Simulation summary

Ba3MgTiWO9 [P63mc]
functional: DFT-r2SCAN
remark: signs depend on the cell's orientation
piezoelectric stress coefficient (e15): -0.03 C/m²
piezoelectric stress coefficient (e31): -0.02 C/m²
piezoelectric stress coefficient (e33): 0.30 C/m²